Compound  Space group  System  Method  Result
MgCdGe2P4  I-4  temperature: 300, mass of: Mg, mass: 112.4  Boltzmann equation in the hybrid HSE06, with Mg's mass set to 112.4  mean lattice thermal conductivity at 300 K by the Boltzmann equation in HSE06, with one element's mass changed 16.57 W/(m K); lattice thermal conductivity in its best direction at 300 K by the Boltzmann equation in HSE06, with one element's mass changed 16.69 W/(m K); lattice thermal conductivity in its worst direction at 300 K by the Boltzmann equation in HSE06, with one element's mass changed 16.32 W/(m K); ratio of the best direction's lattice thermal conductivity to the worst's at 300 K by the Boltzmann equation in HSE06, with one element's mass changed 1.02; mean lattice thermal conductivity with one isotope of each element at 300 K by the Boltzmann equation in HSE06, with one element's mass changed 17.59 W/(m K); mean width of the phonons, as a share of their frequency, at 300 K by the Boltzmann equation in HSE06, with one element's mass changed 0.67 %
orthorhombic In2 Mg1 Sr1(102) slab  Pnma, #62  -  r2SCAN+rVV10  surface energy 0.79 J/m²
monoclinic La2 O5 Sr2  C2/c, #15  -  r2SCAN meta-GGA  net moment 0.00 μB per atom
cubic O4 Si1 V2  Fd-3m, #227  temperature: 300  Boltzmann equation in PET-OMat, on a structure that the potential relaxed and DFT didn't  mean width of the phonons, as a share of their frequency, at 300 K by the Boltzmann equation in a learned potential 0.82 %; share of the lattice thermal conductivity that is tunnelling between modes at 300 K by the Boltzmann equation in a learned potential 2.15 %; share of the heat-carrying phonons' scattering that is by four-phonon collisions at 300 K by the Boltzmann equation in a learned potential 2.8 %; free path beyond which half of the heat is carried at 300 K by the Boltzmann equation in a learned potential 66.9 nm
pyrophanite (MnTiO$_3$)  -  temperature: 300  Boltzmann equation in r2SCAN  mean width of the phonons, as a share of their frequency, at 300 K by the Boltzmann equation in r2SCAN 2.55 %; share of the lattice thermal conductivity that is tunnelling between modes at 300 K by the Boltzmann equation in r2SCAN 6.26 %
rhombohedral Ca2 F1 P1  R-3m, #166  -  HSE06 hybrid DFT  calculated band gap 1.98 eV
rhombohedral Ag1 Bi1 P2 Se6  R-3, #148  -  r2SCAN+rVV10  net moment 0.00 μB per atom
trigonal Ga2 Pt2 Zn1  P-3m1, #164  -  r2SCAN+rVV10  spin polarisation of the current, negative for the minority spin 0.00 %; root-mean-square Fermi velocity 10.00 10⁵ m/s; lowest plasma frequency of any direction 5.80 eV; resistivity times mean free path 11.2 10⁻¹⁶ Ω m²; resistivity times mean free path, along the best axis 10.0 10⁻¹⁶ Ω m²; resistivity times mean free path, along the worst axis 14.6 10⁻¹⁶ Ω m²
rhombohedral As1 S1 Zr2  R3m, #160  -  r2SCAN, from the Fermi surface  mean plasma frequency 3.57 eV
tetragonal Ag4 Au3 Ga1  I4/mmm, #139  -  r2SCAN+rVV10  density 13.44 g/cm³; energy above competing phases 36 meV/atom; cohesive energy 3.46 eV/atom; states at Fermi level 0.23 per eV per atom
monoclinic Al3 Fe1 Mn2(010) slab  C2/m, #12  -  r2SCAN meta-GGA  work function 4.59 eV
rhombohedral ordered Hg$_{0.5}$Zn$_{0.5}$Te$_{0.5}$S$_{0.5}$(01-15) slab  R3m, #160  -  r2SCAN+rVV10  surface energy 0.47 J/m²
trigonal Bi2 Sn2 Te5  P-3m1, #164  -  r2SCAN+rVV10  volume 33.5 Å³ per atom
rhombohedral Ga1 In1 O4 Zn1  R3m, #160  -  Boltzmann equation in r2SCAN  share of the lattice thermal conductivity that is tunnelling between modes at 300 K by the Boltzmann equation in r2SCAN 0.99 %; ratio of the best direction's lattice thermal conductivity to the worst's at 300 K by the Boltzmann equation in r2SCAN 1.51; lattice thermal conductivity in its worst direction at 300 K by the Boltzmann equation in r2SCAN 16.72 W/(m K); mean width of the phonons, as a share of their frequency, at 300 K by the Boltzmann equation in r2SCAN 1.37 %; mean lattice thermal conductivity in r2SCAN at 300 K 22.4 W/(m K)
tetragonal Hf1 N2 Sc1  I4$_1$/amd, #141  -  r2SCAN meta-GGA  shear modulus 190 GPa; Young's modulus 454 GPa
D022 NbAl$_3$  -  -  r2SCAN+rVV10, from the Fermi surface  mean plasma frequency 1.63 eV